* C–H bond cleavage in adsorbed cyclopentadienyl to give cyclo[CCHCHCHCH]* + H* on Co/Si-terminated CoSi2(110): harmonic transition-state theory on optB88-vdW//rev-vdW-DF2 (remark: the same calculation in rev-vdW-DF2 missed its lab check on barriers) log10 of the forward rate constant in s⁻¹ (200 °C) 1.6, log10 of the forward rate constant in s⁻¹ (300 °C) 3.8, log10 of the forward rate constant in s⁻¹ (400 °C) 5.3, log10 of the backward rate constant in s⁻¹ (300 °C, per site at unit coverages) 5.2
* the reaction Sc(CH3NC(CH3)NCH2)* → Sc* + CH3NC(CH3)NCH2* on Al/Sc-terminated Al3Sc(111) precovered with 12.1 N per nm², 1.16 nm² cell: harmonic transition-state theory on r2SCAN+rVV10//rev-vdW-DF2 (remark: the same calculation in rev-vdW-DF2 missed its lab check on clean surfaces' barriers; the surface itself rearranges; the layer rearranges into a lower form than its reference; the layer has a lower arrangement that the search missed; counts from the reactant's rearranged layer; the top may be too high, as its layer is in a higher form than the reactant's; may include a further rebuilding of the surface; only an estimate, as no saddle converged) log10 of the forward rate constant in s⁻¹ (200 °C) -5.9, log10 of the forward rate constant in s⁻¹ (300 °C) -2.5, log10 of the forward rate constant in s⁻¹ (400 °C) -0.2
* the reaction SiHF2* → SiF2* + H* on Si/Ti-terminated C54-TiSi2(131) (axes a < b < c): harmonic transition-state theory on rev-vdW-DF2 (remark: this method missed its lab check on barriers) log10 of the forward rate constant in s⁻¹ (200 °C) 7.8, log10 of the forward rate constant in s⁻¹ (300 °C) 8.8, log10 of the forward rate constant in s⁻¹ (400 °C) 9.5, log10 of the backward rate constant in s⁻¹ (300 °C, per site at unit coverages) 9.4
* dissociation of adsorbed cyclo[C(CH2CH3)(SiH3)CHCHCHCH] into adsorbed EtCp and SiH3 on the Ru/Si-terminated (110) surface of CsCl-type RuSi: harmonic transition-state theory on r2SCAN+rVV10//rev-vdW-DF2 (remark: the same calculation in rev-vdW-DF2 missed its lab check on barriers; it probably has a faster way to split) log10 of the forward rate constant in s⁻¹ (200 °C) 2.2, log10 of the forward rate constant in s⁻¹ (300 °C) 4.4, log10 of the forward rate constant in s⁻¹ (400 °C) 6.0, log10 of the backward rate constant in s⁻¹ (300 °C, per site at unit coverages) 3.7, log10 of the reaction probability per collision from the gas (300 °C) 0.0
* scission of surface-bound Ni(CH2CHCH2)2 into surface-bound Ni(CH2CHCH2) and CH2CHCH2 on the Ni/Si termination of NiSi(111): harmonic transition-state theory on optB88-vdW//rev-vdW-DF2 (remark: the same calculation in rev-vdW-DF2 missed its lab check on barriers) log10 of the forward rate constant in s⁻¹ (200 °C) 5.8, log10 of the forward rate constant in s⁻¹ (300 °C) 7.0, log10 of the forward rate constant in s⁻¹ (400 °C) 7.8, log10 of the backward rate constant in s⁻¹ (300 °C, per site at unit coverages) -6.2, log10 of the reaction probability per collision from the gas (300 °C) 0.0
* the reaction Si2Cl6* → 2 SiCl3* on Si-terminated NbSi2(10-12) precovered with 3.9 CH3O per nm², 1.53 nm² cell: harmonic transition-state theory on RPBE//rev-vdW-DF2 (remark: the surface itself rearranges; the layer rearranges into a higher form than its reference, and a lower one may exist; an adsorbed state may be short-lived; only an estimate, as no saddle converged; may be too fast, as any rise to the separated fragments isn't counted; the reactant is unbound in this method, so this means little) log10 of the forward rate constant in s⁻¹ (200 °C) -5.5, log10 of the forward rate constant in s⁻¹ (300 °C) -2.3, log10 of the forward rate constant in s⁻¹ (400 °C) 0.0
* CH3C(CH2)N(ads) → CH3C(CH)N(ads) + H(ads) on the Co(0001) surface: harmonic transition-state theory on RPBE//rev-vdW-DF2 log10 of the forward rate constant in s⁻¹ (200 °C) 8.3, log10 of the forward rate constant in s⁻¹ (300 °C) 9.2, log10 of the forward rate constant in s⁻¹ (400 °C) 9.9, log10 of the backward rate constant in s⁻¹ (300 °C, per site at unit coverages) 8.9
* scission of surface-bound CH2C(CH)CH2 into surface-bound CH2CCH2 and CH on the Al/Rh termination of RhAl(110): harmonic transition-state theory on RPBE//rev-vdW-DF2 (remark: the saddle has no imaginary mode on a rigid slab) log10 of the forward rate constant in s⁻¹ (200 °C) 5.5, log10 of the forward rate constant in s⁻¹ (300 °C) 6.9, log10 of the forward rate constant in s⁻¹ (400 °C) 7.9, log10 of the backward rate constant in s⁻¹ (300 °C, per site at unit coverages) 9.9
* the reaction CH3C(O)NCH2* + O* → CH3C(O)NCH* + OH* on Cu(111): harmonic transition-state theory on rev-vdW-DF2 (remark: this method missed its lab check on barriers) log10 of the forward rate constant in s⁻¹ (200 °C, per site at unit coverages) 4.2, log10 of the forward rate constant in s⁻¹ (300 °C, per site at unit coverages) 5.8, log10 of the forward rate constant in s⁻¹ (400 °C, per site at unit coverages) 7.0, log10 of the backward rate constant in s⁻¹ (300 °C, per site at unit coverages) 6.7
* Ir(CO)3* → Ir(CO)2* + CO* on Si-terminated IrSi(011) (b < a < c): harmonic transition-state theory on rev-vdW-DF2 (remark: this method missed its lab check on barriers) log10 of the forward rate constant in s⁻¹ (200 °C) 7.7, log10 of the forward rate constant in s⁻¹ (300 °C) 8.7, log10 of the forward rate constant in s⁻¹ (400 °C) 9.3, log10 of the backward rate constant in s⁻¹ (300 °C, per site at unit coverages) 4.1
* AlH(CH3)F* → AlH(CH3)* + F* on the Al-terminated Al3Ta(110) surface: harmonic transition-state theory on optB88-vdW//rev-vdW-DF2 (remark: the same calculation in rev-vdW-DF2 missed its lab check on barriers) log10 of the forward rate constant in s⁻¹ (200 °C) 6.6, log10 of the forward rate constant in s⁻¹ (300 °C) 7.9, log10 of the forward rate constant in s⁻¹ (400 °C) 8.8, log10 of the backward rate constant in s⁻¹ (300 °C, per site at unit coverages) 13.1, log10 of the reaction probability per collision from the gas (300 °C) 0.0
* surface reaction SiCl3OC(CH3)(CHC(CH3)(O))(ads) → acac(ads) + SiCl3(ads) on NiSi2(111) with Si termination, acac: acetylacetonate: harmonic transition-state theory on rev-vdW-DF2 (remark: this method missed its lab check on barriers; a lower, chelated state may have been missed; only an estimate, as no saddle converged) log10 of the forward rate constant in s⁻¹ (200 °C) 0.9, log10 of the forward rate constant in s⁻¹ (300 °C) 3.0, log10 of the forward rate constant in s⁻¹ (400 °C) 4.5
* the reaction (Cp)* → cyclo[CCHCHCHCH]* + H* on Si-terminated ZrSi2(021) (axes c < a < b): harmonic transition-state theory on rev-vdW-DF2 (remark: this method missed its lab check on barriers) log10 of the forward rate constant in s⁻¹ (200 °C) 3.6, log10 of the forward rate constant in s⁻¹ (300 °C) 5.3, log10 of the forward rate constant in s⁻¹ (400 °C) 6.5, log10 of the backward rate constant in s⁻¹ (300 °C, per site at unit coverages) 0.7
* Al(C2H5)Br* → Al(C2H5)* + Br* on the Al-terminated Al3Ti(110) surface: harmonic transition-state theory on r2SCAN+rVV10//rev-vdW-DF2 (remark: the same calculation in rev-vdW-DF2 missed its lab check on barriers) log10 of the forward rate constant in s⁻¹ (200 °C) 10.6, log10 of the forward rate constant in s⁻¹ (300 °C) 11.0, log10 of the forward rate constant in s⁻¹ (400 °C) 11.2, log10 of the backward rate constant in s⁻¹ (300 °C, per site at unit coverages) 12.3
* elementary step CH3C(CH2)C(CH2)(CH3)O* + O* → CH3C(CH)C(CH2)(CH3)O* + OH* on Ru(0001): harmonic transition-state theory on r2SCAN+rVV10//rev-vdW-DF2 (remark: the same calculation in rev-vdW-DF2 missed its lab check on barriers) log10 of the forward rate constant in s⁻¹ (200 °C, per site at unit coverages) -3.2, log10 of the forward rate constant in s⁻¹ (300 °C, per site at unit coverages) -0.3, log10 of the forward rate constant in s⁻¹ (400 °C, per site at unit coverages) 1.7, log10 of the backward rate constant in s⁻¹ (300 °C, per site at unit coverages) 2.2
* TiNCl3* dissociation to TiNCl2* + Cl* on the TiN(100) surface exposing both N and Ti: harmonic transition-state theory on RPBE//rev-vdW-DF2 log10 of the forward rate constant in s⁻¹ (200 °C) 6.6, log10 of the forward rate constant in s⁻¹ (300 °C) 7.7, log10 of the forward rate constant in s⁻¹ (400 °C) 8.5, log10 of the backward rate constant in s⁻¹ (300 °C, per site at unit coverages) 7.3
* reaction Ta(NH2)* → Ta* + NH2* on N-terminated ε-TaN(10-11): harmonic transition-state theory on r2SCAN+rVV10//rev-vdW-DF2 (remark: the same calculation in rev-vdW-DF2 missed its lab check on barriers) log10 of the forward rate constant in s⁻¹ (200 °C) 1.7, log10 of the forward rate constant in s⁻¹ (300 °C) 3.7, log10 of the forward rate constant in s⁻¹ (400 °C) 5.1, log10 of the backward rate constant in s⁻¹ (300 °C, per site at unit coverages) 5.9
* reaction Mo(N(CH3)2)4* → Mo(N(CH3)2)3* + N(CH3)2* on Mo(110) precovered with 9.1 NH per nm², 1.75 nm² cell: harmonic transition-state theory on rev-vdW-DF2 (remark: this method missed its lab check on clean surfaces' barriers; the layer rearranges into a higher form than its reference, and a lower one may exist; the barrier may be too high, as the path starts above the reactants' lowest state; may be too fast, as any rise to the separated fragments isn't counted) log10 of the forward rate constant in s⁻¹ (200 °C) 5.6, log10 of the forward rate constant in s⁻¹ (300 °C) 6.8, log10 of the forward rate constant in s⁻¹ (400 °C) 7.6
* surface reaction CH3CH(CH3)OH_ads → CH3C(CH3)OH_ads + H_ads on Rh(111) with 9.9 × 10¹⁴ cm⁻² of preadsorbed CO, 1.01 nm² cell: harmonic transition-state theory on RPBE//rev-vdW-DF2 (remark: the barrier may be too low, as DFT didn't follow the whole path; may be too fast, as any rise to the separated fragments isn't counted; the reactant is unbound in this method, so this means little) log10 of the forward rate constant in s⁻¹ (200 °C) 4.0, log10 of the forward rate constant in s⁻¹ (300 °C) 5.6, log10 of the forward rate constant in s⁻¹ (400 °C) 6.7
* transfer of one hydrogen atom from adsorbed AlH(N(CH3)2) to the Al/Ni-terminated NiAl(110) surface (leaving adsorbed Al(N(CH3)2)): harmonic transition-state theory on RPBE//rev-vdW-DF2 log10 of the forward rate constant in s⁻¹ (200 °C) 13.0, log10 of the forward rate constant in s⁻¹ (300 °C) 13.1, log10 of the forward rate constant in s⁻¹ (400 °C) 13.1, log10 of the backward rate constant in s⁻¹ (300 °C, per site at unit coverages) 9.4
* Hf(NH3)Cl4*-to-Hf(HCl)(NH2)Cl3* step over the Hf/N-terminated HfN(100) facet: harmonic transition-state theory on r2SCAN+rVV10//rev-vdW-DF2 (remark: the same calculation in rev-vdW-DF2 missed its lab check on barriers; the program warned about an electronic state) log10 of the forward rate constant in s⁻¹ (200 °C) -4.5, log10 of the forward rate constant in s⁻¹ (300 °C) -1.6, log10 of the forward rate constant in s⁻¹ (400 °C) 0.5, log10 of the backward rate constant in s⁻¹ (300 °C) 11.4
* reaction Ru(EtCp)* → Ru(cyclo[C(CHCH3)CHCHCHCH])* + H* on Al-terminated RuAl(100): harmonic transition-state theory on r2SCAN+rVV10//rev-vdW-DF2 (remark: the same calculation in rev-vdW-DF2 missed its lab check on barriers) log10 of the forward rate constant in s⁻¹ (200 °C) -0.5, log10 of the forward rate constant in s⁻¹ (300 °C) 1.8, log10 of the forward rate constant in s⁻¹ (400 °C) 3.5, log10 of the backward rate constant in s⁻¹ (300 °C, per site at unit coverages) 9.2
* SiH2Cl_ad → SiH2_ad + Cl_ad on RhSi(011) (MnP-type, Si-terminated, axes b < a < c): harmonic transition-state theory on r2SCAN+rVV10//rev-vdW-DF2 (remark: the same calculation in rev-vdW-DF2 missed its lab check on barriers) log10 of the forward rate constant in s⁻¹ (200 °C) 11.6, log10 of the forward rate constant in s⁻¹ (300 °C) 11.9, log10 of the forward rate constant in s⁻¹ (400 °C) 12.0, log10 of the backward rate constant in s⁻¹ (300 °C, per site at unit coverages) 9.9
* elementary step SiI* → I* + Si* on the Si-terminated Mo3Si(110) slab: harmonic transition-state theory on rev-vdW-DF2 (remark: this method missed its lab check on barriers; the saddle has no imaginary mode on a rigid slab; the saddle is mainly another motion than the bond's breaking) log10 of the forward rate constant in s⁻¹ (200 °C) 10.8, log10 of the forward rate constant in s⁻¹ (300 °C) 11.1, log10 of the forward rate constant in s⁻¹ (400 °C) 11.3, log10 of the backward rate constant in s⁻¹ (300 °C, per site at unit coverages) 7.1
* decomposition of surface-bound Ir(cyclo-CCHCHCHCH) to adsorbed Ir and adsorbed cyclo-CCHCHCHCH on iridium (111): harmonic transition-state theory on RPBE//rev-vdW-DF2 log10 of the forward rate constant in s⁻¹ (200 °C) 4.5, log10 of the forward rate constant in s⁻¹ (300 °C) 6.0, log10 of the forward rate constant in s⁻¹ (400 °C) 7.1, log10 of the backward rate constant in s⁻¹ (300 °C, per site at unit coverages) 10.8
* reaction Al(C2H5)3I(a) → Al(C2H5)3(a) + I(a) on Al-terminated γ-TiAl(110): harmonic transition-state theory on rev-vdW-DF2 (remark: this method missed its lab check on barriers; only an estimate, as no saddle converged; further bonds break past the saddle) log10 of the forward rate constant in s⁻¹ (200 °C) 9.3, log10 of the forward rate constant in s⁻¹ (300 °C) 9.9, log10 of the forward rate constant in s⁻¹ (400 °C) 10.3, log10 of the backward rate constant in s⁻¹ (300 °C, per site at unit coverages) 9.2
* elementary step SiH3Br* + * → SiH3* + Br* on tetragonal MoSi2(112) with Si termination: harmonic transition-state theory on optB88-vdW//rev-vdW-DF2 (remark: the same calculation in rev-vdW-DF2 missed its lab check on barriers) log10 of the forward rate constant in s⁻¹ (200 °C) 8.7, log10 of the forward rate constant in s⁻¹ (300 °C) 9.3, log10 of the forward rate constant in s⁻¹ (400 °C) 9.6, log10 of the backward rate constant in s⁻¹ (300 °C, per site at unit coverages) -1.6, log10 of the reaction probability per collision from the gas (300 °C) -2.4
* Mo(NH3)Cl2(ad) → Mo(HCl)(NH2)Cl(ad) step on the Mo/N termination of β-Mo2N(001): harmonic transition-state theory on RPBE//rev-vdW-DF2 log10 of the forward rate constant in s⁻¹ (200 °C) -4.0, log10 of the forward rate constant in s⁻¹ (300 °C) -1.1, log10 of the forward rate constant in s⁻¹ (400 °C) 1.0, log10 of the backward rate constant in s⁻¹ (300 °C) 9.4
* Al(CH3)F2* dissociation to Al(CH3)F* + F* on the IrAl(110) surface exposing both Al and Ir: harmonic transition-state theory on r2SCAN+rVV10//rev-vdW-DF2 (remark: the same calculation in rev-vdW-DF2 missed its lab check on barriers) log10 of the forward rate constant in s⁻¹ (200 °C) 5.0, log10 of the forward rate constant in s⁻¹ (300 °C) 6.5, log10 of the forward rate constant in s⁻¹ (400 °C) 7.6, log10 of the backward rate constant in s⁻¹ (300 °C, per site at unit coverages) 12.3, log10 of the reaction probability per collision from the gas (300 °C) 0.0
* (CH3)3CNH2(ads) → (CH3)3CNH(ads) + H(ads) on the W(110) surface: harmonic transition-state theory on RPBE//rev-vdW-DF2 log10 of the forward rate constant in s⁻¹ (200 °C) 4.0, log10 of the forward rate constant in s⁻¹ (300 °C) 5.6, log10 of the forward rate constant in s⁻¹ (400 °C) 6.6, log10 of the backward rate constant in s⁻¹ (300 °C, per site at unit coverages) -0.5, log10 of the reaction probability per collision from the gas (300 °C) -8.3